| formula | space group | theory | calculated band gap with spin-orbit coupling [eV] |
|---|---|---|---|
| hexagonal La6AlTe2 | #189 | r²SCAN+rVV10 | 0.00 |
| cubic V6PtSb | #200 | r2SCAN | 0.00 |
| orthorhombic Au5Zn4 | #71 | r2SCAN | 0.00 |
| Ca2ZnBiN | P4/mmm | r2SCAN | 0.00 |
| Ba2TeSe3 | Immm | HSE06 | 0.00 |
| orthorhombic Y5Zn2Te2 | #63 | r²SCAN+rVV10 | 0.00 |
| rhombohedral CaSn2P2 | #166 | HSE06 | 0.00 |
| monoclinic Ti2RhAu6 | #12 | r2SCAN | 0.00 |
| Ca5Pt2Ga | I4/mcm | r2SCAN | 0.00 |
| Rb4Ce3HfSe8 | R-3m | r²SCAN+rVV10 | 0.00 |
| tetragonal Ta3VMo4 | #123 | r2SCAN | 0.00 |
| monoclinic Pt2Ag2Au3 | #12 | r2SCAN | 0.00 |